First-principles data

r2SCAN run on aluminum nitride (AlN) (P6₃mc, no. 186), ordered alloy with boron at a site fraction x = 1/4 on the aluminum sublattice, WZ structure, P3m1 Al₃BN₄ cell, charge state q = 0, B substituted on whole (0001) planes, tension ∥ [0001], other σij = 0 finished: length of the most stretched Al–N bond at 12.5% tensile strain = 2.153 Å, length of the most stretched Al–N bond at 15% tensile strain = 2.253 Å, length of the most stretched Al–N bond at 17.5% tensile strain = 2.371 Å, length of the most stretched Al–N bond at 20% tensile strain = 2.532 Å